Simulation summary

Q: What does DD-PBE0 on HSE06 geometries give for substitutional manganese on the silicon site in sinoite (disilicon dinitride oxide) (charge 0, spin 3/2, about C1 symmetry, nucleus: Si with 1 O at 1.62 Å and 3 N at 1.72 to 1.73 Å, 2.97 Å from the atom with the most spin) (remark: the isotropic part lacks core polarization)?
A: The isotropic ²⁹Si hyperfine coupling a is -6.92 MHz and the axial ²⁹Si hyperfine coupling b (A∥ = a + 2b) is -0.87 MHz.

Q: What does r2SCAN on HSE06 geometries give for the iridium interstitial in beta-silicon nitride (charge +2, spin 1/2, about Ci symmetry, nucleus: Si with 4 N at 1.70 to 1.78 Å, 2.84 Å from the atom with the most spin, mean of 2 alike) (remark: the isotropic part lacks core polarization)?
A: The isotropic ²⁹Si hyperfine coupling a is 3.15 MHz and the axial ²⁹Si hyperfine coupling b (A∥ = a + 2b) is -0.58 MHz.

Task: estimate the r2SCAN on HSE06 geometries result for substitutional nickel on the silicon site in 3C-silicon carbide (3C polytype, charge 0, spin 1, about Cs symmetry, nucleus: Si with 4 C at 1.88 to 1.90 Å, 3.1 Å from the atom with the most spin, mean of 2 alike) (remark: the isotropic part lacks core polarization).
Answer: isotropic ²⁹Si hyperfine coupling a -6.46 MHz and axial ²⁹Si hyperfine coupling b (A∥ = a + 2b) -0.63 MHz

Q: What does r2SCAN on HSE06 geometries give for the complex formed by a substitutional gold impurity and the manganese interstitial in c-silicon (charge 0, spin 2, about Cs symmetry, nucleus: Si with 4 Si at 2.32 to 2.43 Å and 1 Mn at 2.50 Å, 2.5 Å from the atom with the most spin) (remark: sensitive to the k-mesh; the isotropic part lacks core polarization)?
A: The isotropic ²⁹Si hyperfine coupling a is 2.90 MHz and the axial ²⁹Si hyperfine coupling b (A∥ = a + 2b) is 1.52 MHz.

Task: estimate the r2SCAN on HSE06 geometries result for the complex formed by substitutional gallium on the silicon site and the lithium interstitial in α-quartz silica [P3₂21, #154] (charge +1, spin 1/2, about C1 symmetry, nucleus: Si with 4 O at 1.59 to 1.70 Å, 1.7 Å from the atom with the most spin) (remark: HSE06, which gave the structure, may spread the hole too far; the isotropic part lacks core polarization).
Answer: isotropic ²⁹Si hyperfine coupling a 30.3 MHz and axial ²⁹Si hyperfine coupling b (A∥ = a + 2b) 0.50 MHz

Task: estimate the DD-PBE0 on HSE06 geometries result for substitutional manganese on the silicon site in zinc-blende Si₀.₅Ge₀.₅ (an ordered alloy, charge -1, spin 2, about Cs symmetry, nucleus: Si with 4 Ge at 2.37 to 2.41 Å, 3.95 Å from the atom with the most spin, mean of 3 alike) (remark: may be spin-contaminated; the isotropic part lacks core polarization).
Answer: isotropic ²⁹Si hyperfine coupling a -6.66 MHz and axial ²⁹Si hyperfine coupling b (A∥ = a + 2b) -0.57 MHz